Computed values

DFT-LDA run on RbNaMg2P2 (P4mm), neutral Rb vacancy, 24-atom cell (remark: doubtful: the moment doesn't fit the electron count, so bands are partly filled on this k-mesh) finished: net spin moment of the cell = 0.627 μB, largest spin moment on one atom = 0.103 μB
GGA-PBEsol run on Rb₂PoBr₆ (I4/m), neutral Br-site vacancy (V_Br) (3-fold site), 36-atom cell finished: net spin moment of the cell = 1 μB, largest spin moment on one atom = 0.338 μB
PBEsol+SOC run on β-MgMoO₄, Si on the Mg site (Si_Mg) (site 2 of 2), 1 in 4 finished: net spin moment of the cell = 0.061 μB, largest spin moment on one atom = 0.084 μB, largest orbital moment on one atom, in size = 0.004 μB
GGA-PBEsol run on WIrCo₂ (Ama2) finished: net spin moment of the cell = 5.646 μB, largest spin moment on one atom = 0.541 μB
mBEEF run on KLiSO4 (P63), P substituting for O (2-fold site), 1 in 24 finished: net spin moment of the cell = 1 μB, largest spin moment on one atom = 0.374 μB
MS-PBEl run on Sr₂AlNbO₆ (Fm-3m), Ru on the Nb site (Ru_Nb), 1 in 4 finished: net spin moment of the cell = 3 μB, largest spin moment on one atom = 1.926 μB
DFT-LDA run on rhombohedral MoS₂, Rh on the Mo site (Rh_Mo), 1 in 16 (remark: doubtful: the moment doesn't fit the electron count, so bands are partly filled on this k-mesh) finished: net spin moment of the cell = 2.031 μB, largest spin moment on one atom = 0.452 μB
DFT-LDA run on SiO2 (P1), Mg substituting for Si (site 2 of 4), 1 in 8 finished: net spin moment of the cell = 2 μB, largest spin moment on one atom = 0.359 μB
GGA-PBEsol run on YCd2BiO6 (R3), neutral Cd vacancy (site 2 of 2), 30-atom cell finished: net spin moment of the cell = 1.994 μB, largest spin moment on one atom = 0.372 μB
TM run on CsAuI4O12 (C2), neutral I vacancy (site 1 of 2), 36-atom cell finished: net spin moment of the cell = 1 μB, largest spin moment on one atom = 0.500 μB
r²SCAN run on TiGeO₄ (P2/c), Sb on the Ti site (Sb_Ti), 1 in 4 (remark: doubtful) finished: net spin moment of the cell = 0.581 μB, largest spin moment on one atom = 0.196 μB
r2SCAN+rVV10 run on HfMoO₄ (I4₁/amd), Cr on the Mo site (Cr_Mo), 1 in 4 finished: net spin moment of the cell = 8 μB, largest spin moment on one atom = 2.266 μB
DFT-LDA run on cinnabar-type HgO, Co on the Hg site (Co_Hg), 1 in 12 (remark: doubtful: the moment doesn't fit the electron count, so bands are partly filled on this k-mesh) finished: net spin moment of the cell = 3.188 μB, largest spin moment on one atom = 2.483 μB
LDA+U run on high-pressure UO₃, P on the O site (P_O) (site 1 of 3), 1 in 24 finished: net spin moment of the cell = 1 μB, largest spin moment on one atom = 0.742 μB
r²SCAN run on SnGaF₅ (C2/c), Bi on the Sn site (Bi_Sn), 25% Bi finished: net spin moment of the cell = 1 μB, largest spin moment on one atom = 0.176 μB
HSE run on CuMnBr₆ (C2/m), neutral Br-site vacancy (V_Br) (site 2 of 2), 24-atom cell (remark: doubtful) finished: net spin moment of the cell = 9 μB, largest spin moment on one atom = 3.981 μB